Computed values

PBE predicts that the ordered Ga0.75Al0.25As (11-20) surface (P3m1, no. 156) (film 4.1 angstroms in thickness) has a VBM depth below vacuum of 5.57 eV.
HSE06+D3(BJ)-ATM predicts that the LiLaTiO4 (1 0 0) surface (P4/nmm, no. 129) (film 3.8 angstroms in thickness) has a VBM depth below vacuum of 6.78 eV.
LDA predicts that the α-cristobalite-like CO2 (1 0 0) surface (film 4.1 angstroms in thickness) has a VBM depth below vacuum of 8.36 eV.
LDA predicts that a (10-10)-cut slab of InGaAlAs3 (~7 Å thick, indexed on the ordered crystal's axes, outermost As replaced by P) has a VBM depth below vacuum of 5.47 eV.